formula  space group  functional  volume [Å³/atom]
Cd2AlPN4  Pmn21  PET-OMat-S (machine-learned potential)  12.4